Simulation summary

In-Ga-Zn oxide (amorphous, 2:1:2 metal atomic ratio), O atom (bonded to 1 In and 3 Zn at 1.94 to 2.14 Å), pristine, quenched model 7 | LAK on r2SCAN geometries (remark: such values missed their lab check; a learned potential made the glass) | ¹⁷O NMR quadrupolar coupling parameter C_Q -3.07 MHz
V_O + S near the interface of a-SiO2 on a-InGaZnO4, within non-crystalline InGaZnO4, 1.3 Å from interface no. 1 | HISS (remark: one site in one model; shallow levels aren't counted; the passivant doesn't stay bonded at the defect; includes a wider rearrangement of the stack; a more oxidized form may be more stable; its depth differs with its charge) | stable defect charge at EF − EV = 0, with EV that of a-InGaZnO4 6 e